{"compound": "Hf2TiSiC4", "space_group": "#156", "system": "at a pressure of 2 GPa", "method": "HSE", "calculated lowest direct bandgap [eV]": 1.802}
{"compound": "TiPtS3Se", "space_group": "#156", "method": "optB88-vdW", "density of states within about 0.2 eV of the Fermi energy [states/eV per atom]": 0.698, "near-E_F spin polarization [%]": 32.87, "largest atomic spin magnetic moment [Bohr magnetons]": 0.253}
{"compound": "TiTaCr4", "space_group": "#216", "system": "-2% equibiaxial strain in (110)", "method": "MACE-MPA-0 (machine-learned potential)", "volume per atom [A^3/atom]": 13.5}
{"compound": "dinickel silicide", "space_group": "#129", "measured": "Ni2Si (orthorhombic, Pnma): resistivity 25 μΩ cm (approximate)", "method": "GGA-PBEsol", "bulk resistivity at room temperature [uOhm cm]": 18.8}